Compound  Space group  Case  Method  Density of states N(E) averaged over approximately E_F ± 0.4 eV [states/eV per atom]
La₃Cu₂Al₃  P2₁/m, monoclinic  point defect Pb_Al (9-fold site), 1 of 12 replaced  SOGGA  0.812